First-principles data

cubic BiAlPb2O6 [Fm-3m, cubic], at 8 GPa; GLLB-SC (remark: doubtful: the differences between the cells may be largely numerical noise or rounding); hole mass (harmonic mean over directions) 0.679 m_e
Ga2AlAs3 [Imm2], +1.6% biaxial strain in the (001) plane; GGA-PBEsol (remark: without LO-TO splitting); top optical phonon 346 cm⁻¹